Q: What does r²SCAN give for Ar at a vacancy trap on the Ti sublattice of TiAl (P4/mmm) (Ar next to 4 Ti and 8 Al) (remark: run without spin, though r2SCAN would give the crystal moments)?
A: The Ar Bader charge is -0.32 e and the volume of the Ar atom's Bader basin is 17.0 Å3.